Simulation summary

Crystal  Space group  Case  Method  Remark  Result  observed
Sc3RbCu2O6  C2/m  -  PBEsol  doubtful: it relaxed to a cell whose proportions differ from the given one's by over 8%  volume 13.9 Å³ per atom  -
Pt5Tl  Cmmm  -  HISS  -  density of states within about 0.2 eV of the Fermi level 0.531 states/eV per atom  -
Nb6Mo4CoRu  I4/mmm  -  HISS  -  calculated band gap 0.00 eV  -
HfZrZnIn  I4/mmm  at 15 GPa  r2SCAN  -  volume 17.7 Å³ per atom  -
zinc-blende MgSe  -  +2.25% biaxial strain in the (111) plane, other dimensions held  WC  -  calculated smallest direct gap 2.231 eV  unstrained MgSe (zinc blende, F-43m): band gap = 4.05 eV (300 K)
Al2O3  Pnnm  -  r2SCAN  -  calculated band gap 4.11 eV  Al2O3 (phase not stated): band gap = 8.85 eV (perpendicular orientation)
NaLiBe2Sb2  C2/m  -  PBEsol  doubtful  mean electronic relative permittivity 10.76; long-wavelength refractive index (mean over directions) 3.280  -
MoSi2-type Au2Al  -  -0.8% uniaxial strain along [110]  r2SCAN  -  lowest optical phonon at the zone centre (negative if imaginary) 83.25 cm⁻¹  -
Ba2Al2O5  C2/m  -  r2SCAN  -  formation energy -3.10 eV per atom  -
NaAlAsH  P63mc  -  HSE06  -  electron effective mass 0.34 electron masses  -
Au2In  I4/mmm  -  PBEsol  -  formation energy -0.16 eV per atom  -
ordered Be2Zr0.5Ti0.5  Immm  +1% biaxial strain in the (001) plane, other dimensions held  HSE06  -  calculated band gap 0.00 eV  -
Rb2SeCl4IBr  I4mm  +0.75% shear strain between [100] and [001]  PBEsol  without LO-TO splitting  highest zone-center phonon 264 cm⁻¹  -
MoGaAs  P4/nmm  -  PET-OMat-S (machine-learned potential)  without LO-TO splitting  highest zone-center phonon 276 cm⁻¹  -
Ge3S4Te2  P-3m1  on the lattice of Hf3S4Te2  HSE06  -  density of states within about 0.2 eV of the Fermi level 0.541 states/eV per atom  -
Pt3Mg  Cmmm  -  PBEsol  -  lowest optical phonon at the zone centre (negative if imaginary) 80.14 cm⁻¹; electron-phonon coupling constant λ 0.262; electrons' mean free path at 300 K 11.61 nm  -